Computed values

Al(CH3)3 adsorbed on Mo(110) precovered with 3.6 CH3 per nm², 1.12 nm² cell by optB88-vdW//rev-vdW-DF2 (remark: the same calculation in rev-vdW-DF2 missed its lab check on clean surfaces; an adsorbed state may be short-lived) => adsorption energy penalty vs. the clean surface (positive = weaker binding) 0.33 eV
HCl adsorbed on I-precovered Rh(111) with 6.0 I atoms per nm², 1.01 nm² cell by r²SCAN+rVV10//rev-vdW-DF2 (remark: the same calculation in rev-vdW-DF2 missed its lab check on clean surfaces; the slab's lower magnetic state isn't used; it binds differently on the clean surface) => adsorption energy penalty vs. the clean surface (positive = weaker binding) 0.00 eV
chd adsorbed on Ru(0001) precovered with 2.9 tmm per nm², 1.02 nm² cell, chd: 1,3-cyclohexadiene, tmm: trimethylenemethane by optB88-vdW//rev-vdW-DF2 (remark: the same calculation in rev-vdW-DF2 missed its lab check on clean surfaces; it binds differently on the clean surface) => adsorption energy penalty vs. the clean surface (positive = weaker binding) 1.74 eV